Computed values

* orthorhombic sodium lanthanum titanate (space group Amm2), ε_biax = -1.2% in the (010) plane: PBEsol (remark: doubtful) mean electron mass 0.59 m_e
* trigonal AlAs2Ga2P (space group P3m1): LDA mean electron mass 0.07 m_e
* monoclinic ordered Na0.25Li1.75O (space group Cm), ε_biax = +0.5% in the (010) plane: PBEsol mean electron mass 0.65 m_e
* CdH2O2, isolated sheet: MS2 mean electron mass 0.44 m_e
* HfZr3O8 (space group I-42m), +1.5% uniaxial strain along [001]: PBE mean electron mass 0.88 m_e
* tetragonal ordered InCl0.75Br0.25 (space group P4/mmm): optB88-vdW (remark: doubtful) mean electron mass 0.19 m_e
* orthorhombic ordered Hf0.75Ti0.25O2 (space group C222), ε_biax = +1% in the (001) plane: PBE mean electron mass 1.04 m_e
* orthorhombic ordered Hf0.5Zr0.5O2 (space group Pmmn), strained +4.5% in shear between [100] and [001]: PBEsol (remark: doubtful: the differences between the cells may be largely numerical noise or rounding) mean electron mass 0.90 m_e
* rhombohedral C2MgO6Rb2 (space group R-3m): PBEsol mean electron mass 1.22 m_e
* Ag2GaAlS4 (space group Ama2): r2SCAN+rVV10 mean electron mass 0.23 m_e
* BiAsO4 (space group I41/a), +2% biaxial strain in the (001) plane, other dimensions held: AM05 mean electron mass 0.54 m_e
* tetragonal Ge3SSe2 (space group I4/mmm): optB88-vdW (remark: doubtful: the gap is so narrow that the bands may be inverted) mean electron mass 0.12 m_e
* Ga2CS (space group R3m): vdW-DF2 mean electron mass 0.10 m_e
* rhombohedral boron suboxide (space group R-3m), -1.6% [1-100] uniaxial strain: r2SCAN+rVV10 mean electron mass 0.32 m_e
* Li2TaNbO6 (space group R3), +3% uniaxial strain along [0001]: PBE (remark: doubtful) mean electron mass 1.47 m_e
* orthorhombic lithium manganese(III) oxide (space group Fddd), -2.25% biaxial strain in (001), no Poisson relaxation: PBEsol (remark: doubtful) mean electron mass 1.62 m_e
* hexagonal ordered Na0.5Li0.5S (space group P63/mmc), -0.8% [1-100] uniaxial strain: PBE mean electron mass 0.38 m_e
* Rb2S3 (space group Cmc21), -0.5% biaxial strain in the (100) plane: LDA (remark: doubtful: the differences between the cells may be largely numerical noise or rounding) mean electron mass 0.62 m_e
* orthorhombic lead indium niobate (space group Amm2), +2% biaxial strain in (100), no Poisson relaxation: mBJ mean electron mass 0.92 m_e
* monoclinic Li5O5Sb (space group C2/m): GLLB-SC mean electron mass 0.63 m_e
* trigonal AgCl6Cs2Ga (space group P-3m1), uniaxial [0001] strain of +2.4%, laterally clamped: PW91 mean electron mass 0.75 m_e
* monoclinic ordered Pb3Hg0.5Zn0.5S4 (space group P2/m): PBE mean electron mass 0.24 m_e
* Sb2SeTe2, sheet, +2% uniaxial strain along a shortest lattice vector: PBE mean electron mass 0.10 m_e
* tetragonal magnesium niobate (space group P42/mnm), ε_biax = -1.5% in the (001) plane: PBEsol (remark: doubtful: the k-points may have missed a band edge, or a crossing of bands) mean electron mass 1.27 m_e
* tetragonal Hf2KO6Sc (space group P4/mmm): PBE (remark: doubtful) mean electron mass 0.90 m_e
* Zn6SSe2Te3 (space group P3m1): PBEsol mean electron mass 0.09 m_e
* Nowotny–Juza lithium zinc phosphide: r2SCAN+D3(BJ) mean electron mass 0.31 m_e
* CdMnSeTe (space group R3m), +2% uniaxial strain along [0001], other dimensions held: PBE+U (remark: not the ground state) mean electron mass 0.08 m_e
* tetragonal ordered Sn0.1Si0.4Ge0.5 (space group I-4), -0.8% [001] uniaxial strain: GFN1-xTB (tight binding) mean electron mass 0.32 m_e
* monoclinic P2PtSe6Sn (space group C2), +1% [001] uniaxial strain: rev-vdW-DF2 mean electron mass 0.53 m_e
* Pb3Zr2O7 (space group I4/mmm): PBEsol mean electron mass 0.40 m_e
* GeSnO3 (space group I4/m), at 0.5 GPa: PBE mean electron mass 1.06 m_e